First-principles data

The band of the Si-O stretch of OH bonded to Si (mixed with the bend of OH bonded to Si; motion of the slab's own bonds; the lower in wavenumber of 2 such; 2 modes per cell) at the reacting site before the step O-SiMe3* + SiH(NMe2)3 → O-SiH(NMe2)2* + SiMe3(NMe2) (earlier: SiMe3(NMe2) binds at O-H and loses NMe2 as HNMe2) on α-cristobalite SiO2(101) with a single-silanol density of 4.9 nm⁻² (lateral cell size 1.6 nm²) was studied in r2SCAN+rVV10, where its mean length of the stretching bonds equals 1.631 Å, its Cartesian force constant between the bond's two atoms (along the bond) equals 26.1 eV/Å² and its share of the named motion in the band equals 55 %.